formula, system, functional, remark, shortest bond from adsorbate C to surface Ta [Å]
adsorbed C2H2 on the distorted bare c-TaN(100) surface, molecularly adsorbed at 0.65 per nm², RPBE, "may include a relaxation of the slab itself; the thin slab distorts; the surface is metastable, as it has a lower form; a bond of the surface opens", 2.17